compound; system; theory; remark; total desorption energy of the two gaseous products [eV]
AlN(0001) (top-layer Al sites: 75% Al-OH, 25% Al-H2O); etch step *Al + *OH + HCl(g) + H2O(g) → *Al-Cl + H2O(g) + H2O(g) (HCl turning OH into H2O, with H2O as the proton's relay), 1.00 nm² surface cell; r2SCAN+rVV10; "not checked against measurements; a better way to the gas may need less; other bonds change too; the polar slab has an unscreened field; the product has a lower form; the product is barely a minimum; the surface is metastable, as it has a lower form"; 2.85
α-cristobalite SiO2 (101) slab, NH2 coverage 4.9 nm⁻²; "etch step (*O)SiF3 + HF(g) + NH3(g) → *OH + NH3(g) + SiF4(g) (HF breaking the last Si-O back bond, with NH3 as the proton's relay; once the site has reacted with 2 HF), 1.63 nm² surface cell"; r2SCAN+rVV10; "not checked against measurements; a better way to the gas may need less; the surface is metastable, as it has a lower form"; 1.26